bare Cu(111), reaction RuO4 → RuO3* + O* at a full inhibitor layer of 3-hexyne (bound by hexyne → C6H9* + ½ H2; 2.7 per nm²), less one molecule per cell,, 1.48 nm² cell, gas at 10 Pa
functional: transition-state theory on optB88-vdW//r2SCAN+rVV10
remark: not checked against measurements; the product can fall back, so it assumes a further step that takes 1 s; with estimated vibrations
base-10 logarithm of the per-site net rate in s⁻¹ at 150 °C, assuming no competing reactions: 0.8
base-10 logarithm of the per-site net rate in s⁻¹ at 250 °C, assuming no competing reactions: 0.8
base-10 logarithm of the per-site net rate in s⁻¹ at 350 °C, assuming no competing reactions: 0.8

a-Al₂O₃ (7.2 OH/nm²), reaction O-H* + MoO2Cl2 → O-MoO2Cl* + HCl at a full inhibitor layer of hexamethyldisilazane (bound by SiMe3(NHSiMe3) + H* → SiC3H9* + SiC3H11N; 2.7 per nm²), less one molecule per cell,, 1.11 nm² supercell, gas pressure 10 Pa
functional: transition-state theory on optB88-vdW//r2SCAN+rVV10
remark: not checked against measurements; one patch of a glass that a learned potential made; the slab has a lower form; with estimated vibrations
base-10 logarithm of the per-site net rate in s⁻¹ at 250 °C, assuming no competing reactions: 0.2
base-10 logarithm of the per-site net rate in s⁻¹ at 400 °C, assuming no competing reactions: 0.0
base-10 logarithm of the per-site net rate in s⁻¹ at 550 °C, assuming no competing reactions: -0.1

a-Si₃N₄ with an areal density of 4.3 per nm² for NH₂ and 4.3 per nm² for NH, reaction [CH3O3S]* + Ru(EtCp)2 → EtCp* + [CH3O3S]Ru(EtCp) (Ru(EtCp)2 = bis(ethylcyclopentadienyl)ruthenium) at a full inhibitor layer of methanesulfonic acid (bound by MeSO3H + NH2* → CH3SO3* + NH3; 3.4 per nm²), 1.16 nm² supercell, gas pressure 10 Pa
functional: transition-state theory on optB88-vdW//r2SCAN+rVV10
remark: not checked against measurements; from a constrained structure, not a true saddle; its edge-sharing tetrahedra may be unusually reactive; one patch of a glass that a learned potential made; the final products' energy is unknown; the slab has a lower form; with estimated vibrations
base-10 logarithm of the per-site net rate in s⁻¹ at 150 °C, assuming no competing reactions: -60.1
base-10 logarithm of the per-site net rate in s⁻¹ at 250 °C, assuming no competing reactions: -48.9
base-10 logarithm of the per-site net rate in s⁻¹ at 350 °C, assuming no competing reactions: -41.3

bare Co(0001), reaction Ru(EtCp)2 → Ru(EtCp)* + EtCp* (Ru(EtCp)2 = bis(ethylcyclopentadienyl)ruthenium) at a full inhibitor layer of acetic acid (bound by AcOH → C2H3O2* + ½ H2; 6.8 per nm²), less one molecule per cell,, 1.47 nm² cell, gas at 10 Pa
functional: transition-state theory on rev-vdW-DF2//r2SCAN+rVV10
remark: not checked against measurements; from a constrained structure, not a true saddle; the final products' energy is unknown; the inhibitors move aside, over an unknown barrier; with estimated vibrations
base-10 logarithm of the per-site net rate in s⁻¹ at 150 °C, assuming no competing reactions: -49.1
base-10 logarithm of the per-site net rate in s⁻¹ at 250 °C, assuming no competing reactions: -40.0
base-10 logarithm of the per-site net rate in s⁻¹ at 350 °C, assuming no competing reactions: -33.7

amorphous SiO2 with 4.1 OH per nm², reaction O-H* + Ru(PhEt)(Et-chd) → O-Ru(PhEt)(Et-chd·H)* (Ru(PhEt)(Et-chd) = (1-ethyl-1,4-cyclohexadiene)(ethylbenzene)ruthenium) at a full inhibitor layer of (dimethylamino)trimethylsilane (bound by SiMe3(NMe2) + H* → SiC3H9* + C2H7N; 2.8 per nm²), 1.45 nm² cell, gas at 10 Pa
functional: transition-state theory on r2SCAN+rVV10
remark: not checked against measurements; a higher saddle may lie on the way; a spectator ligand has slipped on or left its metal; an unconfirmed saddle; crowded by its periodic images; one patch of a glass that a learned potential made; the product can fall back, so it assumes a further step that takes 1 s; the slab has a lower form; with estimated vibrations
base-10 logarithm of the per-site net rate in s⁻¹ at 150 °C, assuming no competing reactions: -42.6
base-10 logarithm of the per-site net rate in s⁻¹ at 250 °C, assuming no competing reactions: -37.6
base-10 logarithm of the per-site net rate in s⁻¹ at 350 °C, assuming no competing reactions: -34.2

bare Mo(110) surface, reaction TaCl5 → TaCl4* + Cl* at a full inhibitor layer of aniline (bound by aniline → C6H6N* + ½ H2; 2.6 per nm²), 1.54 nm² supercell, gas pressure 10 Pa
functional: transition-state theory on rev-vdW-DF2//r2SCAN+rVV10
remark: not checked against measurements; an unconfirmed saddle; the inhibitors move aside, over an unknown barrier; the product can fall back, so it assumes a further step that takes 1 s; with estimated vibrations
base-10 logarithm of the per-site net rate in s⁻¹ at 250 °C, assuming no competing reactions: -13.9
base-10 logarithm of the per-site net rate in s⁻¹ at 400 °C, assuming no competing reactions: -13.9
base-10 logarithm of the per-site net rate in s⁻¹ at 550 °C, assuming no competing reactions: -13.9

a-HfO₂ (6.7 OH/nm²), reaction O-H* + HfI4 → O-HfI3* + HI at a full inhibitor layer of aniline (bound by aniline + OH* → C6H6N* + H2O; 4.2 per nm²), 1.19 nm² supercell, gas pressure 10 Pa
functional: transition-state theory on ωB97M-V//r2SCAN+rVV10
remark: not checked against measurements; a higher saddle may lie on the way; one patch of a glass that a learned potential made; other bonds change too; with estimated vibrations
base-10 logarithm of the per-site net rate in s⁻¹ at 150 °C, assuming no competing reactions: -20.7
base-10 logarithm of the per-site net rate in s⁻¹ at 250 °C, assuming no competing reactions: -17.1
base-10 logarithm of the per-site net rate in s⁻¹ at 350 °C, assuming no competing reactions: -14.7

bare Ru(0001) surface, reaction [C4H9N]H* + HfCp(NMe2)3 → [C4H9N]Hf(C5H5)(NMe2)2* + HNMe2 (HfCp(NMe2)3 = (cyclopentadienyl)tris(dimethylamido)hafnium) at a full inhibitor layer of butylamine (bound by BuNH2 → C4H10N* + ½ H2; 2.5 per nm²), 1.57 nm² supercell, gas pressure 10 Pa
functional: transition-state theory on rev-vdW-DF2//r2SCAN+rVV10
remark: not checked against measurements; an unconfirmed saddle; the separated products may be too high; with estimated vibrations
base-10 logarithm of the per-site net rate in s⁻¹ at 150 °C, assuming no competing reactions: -13.7
base-10 logarithm of the per-site net rate in s⁻¹ at 250 °C, assuming no competing reactions: -12.4
base-10 logarithm of the per-site net rate in s⁻¹ at 350 °C, assuming no competing reactions: -11.5

TiN(111) capped by 1 ML O in the next-layer N positions, with one in three O bearing H, reaction Mo(cht)(CO)3 → Mo(cht)(CO)2* + CO (Mo(cht)(CO)3 = tricarbonyl(cycloheptatriene)molybdenum), 0.93 nm² supercell, gas pressure 10 Pa
functional: transition-state theory on rev-vdW-DF2//r2SCAN+rVV10
remark: this method missed its lab check on sticking probabilities; a higher saddle may lie on the way
base-10 logarithm of the per-site net rate in s⁻¹ at 150 °C, assuming no competing reactions: -12.6
base-10 logarithm of the per-site net rate in s⁻¹ at 250 °C, assuming no competing reactions: -10.6
base-10 logarithm of the per-site net rate in s⁻¹ at 350 °C, assuming no competing reactions: -9.1
base-10 logarithm of the per-site net rate in s⁻¹ at 450 °C, assuming no competing reactions: -8.1

a-TiO₂ (4.1 OH/nm²), reaction [C6H6N]* + TiCl4 → Cl* + [C6H6N]TiCl3 at a full inhibitor layer of aniline (bound by aniline + OH* → C6H6N* + H2O; 2.7 per nm²), 1.46 nm² supercell, gas pressure 10 Pa
functional: transition-state theory on r2SCAN+rVV10
remark: not checked against measurements; a lower path may exist; from a constrained structure, not a true saddle; in the adsorbed product the ligand only bridges to the surface; one patch of a glass that a learned potential made; the products lie above the transition state; the top may be a constrained point on the way into the layer; with estimated vibrations
base-10 logarithm of the per-site net rate in s⁻¹ at 150 °C, assuming no competing reactions: -5.3
base-10 logarithm of the per-site net rate in s⁻¹ at 250 °C, assuming no competing reactions: -1.1
base-10 logarithm of the per-site net rate in s⁻¹ at 350 °C, assuming no competing reactions: 1.2

hydroxylated monoclinic ZrO2(-111), with 4.5 bridging OH per nm², reaction [C4H10O3P]H* + HfCl4 → [C4H10O3P]HfCl3* + HCl at a full inhibitor layer of butylphosphonic acid (bound by BuPO3H2 + OH* → PC4H10O3* + H2O; 4.5 per nm²), less one molecule per cell,, 1.33 nm² cell, gas at 10 Pa
functional: transition-state theory on r2SCAN+rVV10
remark: not checked against measurements; a chelated product may be lower; an unconfirmed saddle; the reference layer relaxed to a lower form; with estimated vibrations
base-10 logarithm of the per-site net rate in s⁻¹ at 150 °C, assuming no competing reactions: -1.5
base-10 logarithm of the per-site net rate in s⁻¹ at 250 °C, assuming no competing reactions: -1.3
base-10 logarithm of the per-site net rate in s⁻¹ at 350 °C, assuming no competing reactions: -1.1

bare W(110) surface, reaction [C2H6N]* + HfCp2Me2 → Me* + [C2H6N]Hf(C5H5)2Me (HfCp2Me2 = bis(cyclopentadienyl)dimethylhafnium) at a full inhibitor layer of bis(dimethylamino)dimethylsilane (bound by SiMe2(NMe2)2 → SiC4H12N* + C2H6N*; 1.3 per nm²), 1.48 nm² supercell, gas pressure 10 Pa
functional: transition-state theory on rev-vdW-DF2//r2SCAN+rVV10
remark: not checked against measurements; with estimated vibrations
base-10 logarithm of the per-site net rate in s⁻¹ at 150 °C, assuming no competing reactions: -19.8
base-10 logarithm of the per-site net rate in s⁻¹ at 250 °C, assuming no competing reactions: -16.8
base-10 logarithm of the per-site net rate in s⁻¹ at 350 °C, assuming no competing reactions: -14.7

amorphous WO₃ with 4.1 OH/nm² (model of the native oxide on W), reaction HfI4 → HfI3* + I*, 1.46 nm² supercell, gas pressure 10 Pa
functional: transition-state theory on HSE06-D3(BJ)//r2SCAN+rVV10
remark: r2SCAN+rVV10 missed its lab check on sticking probabilities; from a constrained structure, not a true saddle; one patch of a glass that a learned potential made; the product can fall back, so it assumes a further step that takes 1 s; with estimated vibrations
base-10 logarithm of the per-site net rate in s⁻¹ at 150 °C, assuming no competing reactions: -1.6
base-10 logarithm of the per-site net rate in s⁻¹ at 250 °C, assuming no competing reactions: -1.5
base-10 logarithm of the per-site net rate in s⁻¹ at 350 °C, assuming no competing reactions: -2.7
base-10 logarithm of the per-site net rate in s⁻¹ at 450 °C, assuming no competing reactions: -4.4

Cu₂O(100) with 5.6×10¹⁴ cm⁻² bridging OH (copper native oxide model), reaction O-[C3H9Si]* + MoCl5 → O-MoCl4* + [C3H9Si]Cl at a full inhibitor layer of (dimethylamino)trimethylsilane (bound by SiMe3(NMe2) + H* → SiC3H9* + C2H7N; 2.8 per nm²), less one molecule per cell,, 1.43 nm² supercell, gas pressure 10 Pa
functional: transition-state theory on rev-vdW-DF2//r2SCAN+rVV10
remark: not checked against measurements; an unconfirmed saddle; other bonds change too; with estimated vibrations
base-10 logarithm of the per-site net rate in s⁻¹ at 250 °C, assuming no competing reactions: -6.3
base-10 logarithm of the per-site net rate in s⁻¹ at 400 °C, assuming no competing reactions: -3.3
base-10 logarithm of the per-site net rate in s⁻¹ at 550 °C, assuming no competing reactions: -2.6